## clean (110)-oriented InP surface, reaction Sb(CH3)3(g) → Sb(CH3)2* + CH3* (dissociative adsorption; Sb(CH3)2 goes to the P atom and CH3 to the In atom) at two top atoms that face each other across a trough (bare In and bare P), simulation box cross-sectional area: 1.47 nm2
r2SCAN+rVV10 results
remark: charges from the smooth valence density
Bader charge of the reacting In atom at the transition state: 0.97 e
Bader charge of the reacting P atom at the transition state: -0.89 e
Bader charge of the reacting Sb atom at the transition state: 1.04 e
Bader charge of the reacting C atom at the transition state: -0.45 e

## otherwise clean InN(10-10), reaction C2H5* + H* → C2H6(g) (recombinative desorption) at two bonded surface atoms (In-C2H5 and N-H), 1.61 nm² cell
r2SCAN+rVV10 results
Bader charge of the reacting In atom at the transition state: 1.54 e
Bader charge of the reacting N atom at the transition state: -1.50 e
Bader charge of the reacting H atom at the transition state: 0.34 e
Bader charge of the reacting C atom at the transition state: -0.35 e